DFT results

formula, space group, system, method, remark, result
Al(CH3)2Cl + RuF5 → Al(CH3)2ClF + RuF4 reaction with all species adsorbed on Al-terminated RuAl(100), -, -, harmonic transition-state theory on optB88-vdW//rev-vdW-DF2, the same calculation in rev-vdW-DF2 missed its lab check on barriers, "log10 of the forward rate constant in s⁻¹ (200 °C, per site at unit coverages) 8.7; log10 of the forward rate constant in s⁻¹ (300 °C, per site at unit coverages) 9.5; log10 of the forward rate constant in s⁻¹ (400 °C, per site at unit coverages) 10.1; log10 of the backward rate constant in s⁻¹ (300 °C, per site at unit coverages) -11.2"
Si-doped tetragonal HfO2 (P42/nmc) with 6.25% of the cation sites substituted, -, "epitaxial constraint: polar phase (111), biaxial strain -1%, orientation of lowest energy for this phase, 1 SQS, Hf30Si2O64", r²SCAN, "not checked against measurements; the tetragonal cell is distorted, and is tetragonal only on average", mean optical permittivity 4.59
diamond cubic Si, -, "substitutional iron (Fe_Si), charge state -1, 1 unpaired electron", r²SCAN, "rough, as its electronic state depends on the k-points", on-site force constant of Fe (softest direction) 12.9 eV/Å²; on-site force constant of Fe (intermediate direction) 12.9 eV/Å²; on-site force constant of Fe (stiffest direction) 16.2 eV/Å²
normal-density amorphous SiO2 generated by bond switching, -, "one H2O molecule, single-cell bottleneck in a ring containing 7 silicon and 7 oxygen atoms, center-to-nearest-atom distance 2.37 Å in the pristine glass, closest approach 1.72 Å between H and O", r²SCAN on r²SCAN+rVV10 geometries, not checked against measurements; the glass is a bond-switching model, "barrier to permeation (highest point of the easiest path through the glass, relative to the free gas) 0.27 eV; barrier to diffusion (highest point of the easiest path through the glass, relative to the lowest site) 0.68 eV"
"F/NH-terminated amorphous Si3N4 (4.3 F nm⁻², 4.3 NH nm⁻²)", -, "reaction N-H* + MoF6 → N-MoF5* + HF, at a gas pressure of 10 Pa, in a 1.16 nm² simulation cell", transition-state theory on rev-vdW-DF2//r²SCAN+rVV10, this method missed its lab check on sticking probabilities; its edge-sharing tetrahedra may be unusually reactive; one patch of a glass that a learned potential made; the slab has a lower form; with estimated vibrations, "log10 of the net rate per site in s⁻¹, ignoring competing reactions (150 °C) -7.3; log10 of the net rate per site in s⁻¹, ignoring competing reactions (250 °C) -5.9; log10 of the net rate per site in s⁻¹, ignoring competing reactions (350 °C) -5.0; log10 of the net rate per site in s⁻¹, ignoring competing reactions (450 °C) -4.3"
CsCl-type MgRh, "Pm-3m, cubic", "(111) single crystal, in-plane transport perpendicular to [10-1], fully diffuse surface scattering (p = 0)", r²SCAN + a Boltzmann size-effect model, not checked against measurements; its bulk resistivity comes from a calculation that missed its lab check, square-wire resistivity at 295 K (5 nm wide) 18.8 μΩ cm; square-wire resistivity at 295 K (10 nm wide) 11.6 μΩ cm; square-wire resistivity at 295 K (20 nm wide) 7.88 μΩ cm
low-density amorphous InGaZnO4 (5.24 g/cm³), -, "In atom (bonded to 5 O; to 4 O without the defect; 3.98 Å from the defect) at an O vacancy (charge 0; the missing O was bonded to 1 In and 2 Zn; nearest metals Zn at 1.6 Å, In at 1.8 Å, Zn at 2.1 Å, Zn at 3.8 Å and In at 4.0 Å)", r²SCAN, "such values missed their lab check, which had only other elements; a learned potential made the glass", quadrupole coupling C_Q of ¹¹⁵In 188 MHz; field-gradient asymmetry η 0.64
Cl substituting for Ti at the (011) twin boundary in C54 TiSi2, -, "0.88 solute atoms per nm², with a the shortest axis and c the longest", RPBE, not checked against measurements, segregation energy from the same sort of site in bulk TiSi2 (negative if bound) (most stable site) -1.18 eV
"AlN(0001) with every outermost Al atom capped by NH2 or NH3 in a 3:1 ratio, after MoO2Cl2 reacts at N-H* to give N-MoO2Cl* and HCl", -, "reaction MoO2Cl* + H2 → MoHO2* + HCl, 1.00 nm² surface unit cell", optB88-vdW//r²SCAN+rVV10, not checked against measurements; the adsorbed by-product has given its proton to another atom; the polar slab has an unscreened field; the precursor's own reaction is doubtful; the reference surface relaxed to a lower form, reaction energy (from the separated reactants to the adsorbed products) 1.25 eV; desorption energy of the gaseous product 0.56 eV
Ge–H bond rupture in aqueous medium with F⁻ as the etching species (SiGe represented by the cluster Ge(SiH3)F2–H), -, "extra explicit waters: 3, etchant: 1 M, mechanism: associative", r²SCAN-D4/SMD//B3LYP-D4, this method missed its lab check, "Gibbs energy of the reactant complex relative to the separated reactants (25 °C) 31.8 kJ/mol; Gibbs energy of the intermediate relative to the separated reactants (adduct, 25 °C) 2.1 kJ/mol; Gibbs energy of the second transition state relative to the separated reactants (Ge-O forms, Ge-H breaks and 3 H transfers, 25 °C) 105.0 kJ/mol; Gibbs energy of the product complex relative to the separated reactants (25 °C) -36.1 kJ/mol"
the second transition state in the aqueous cleavage of the Si-Ge bond of Si(GeH3)(OH)2-GeH3 (a cluster model of SiGe) by HF2⁻ with NH4⁺, -, "3 further explicit waters, etchant at 1 mol/L, its parts already together, associative path; at this point: Si-Ge breaks", ωB97M-V/SMD//B3LYP-D4, -, Si-Ge Wiberg bond order (bond to the leaving group) 0.34; intrinsic atomic orbital charge on the central Si 1.47 e; intrinsic atomic orbital charge on the leaving Ge -0.28 e
free pair of neutral nitrogen and bromine atoms, -, "lowest state found, V(r)/(Z_1Z_2e²/4πε_0r)", scalar-relativistic r²SCAN, not checked against measurements, screening function (0.4 Å apart) 0.112; screening function (0.45 Å apart) 0.0909; screening function (0.5 Å apart) 0.0745; screening function (0.6 Å apart) 0.0519; screening function (0.7 Å apart) 0.0370; screening function (0.8 Å apart) 0.0257
a-Ga2O3 with interstitial H, -, 180-atom model no. 6, HSE06 (relaxed in HSE06) + transition-state theory with r²SCAN prefactors, "a learned potential made the glass; the activation energy is too high, to judge by measurements", "log10 of the defect's diffusivity in cm²/s (charge +1, at 100 °C) -23.1; log10 of the defect's diffusivity in cm²/s (charge +1, at 200 °C) -18.7; log10 of the defect's diffusivity in cm²/s (charge +1, at 300 °C) -15.8; log10 of the defect's diffusivity in cm²/s (charge +1, at 400 °C) -13.7"
dissociation of gas-phase SnCl2I⁺ into SnClI⁺ and Cl, -, -, ωB97M-V//ωB97X-D3(BJ), not checked against measurements, dissociation energy at 0 K 2.88 eV
m-HfO2, -, "hydrogen–oxygen complex (H_i–O_i), charge -1, C1 symmetry, local vibrational mode: the 2nd highest of 3, a bend or wag of H across its bond to O", HSE06 at r²SCAN's lattice, -, harmonic wavenumber 1044 cm-1
[NbOF4(H2O)]− in water, -, "distorted coordination octahedron, total spin 0", ωB97M-V/SMD//B3LYP-D4 with no outer waters, -, lowest Wiberg bond order from Nb to F 0.61; highest Wiberg bond order from Nb to F 0.62; Wiberg bond order from Nb to oxo 1.78; Wiberg bond order from Nb to water 0.16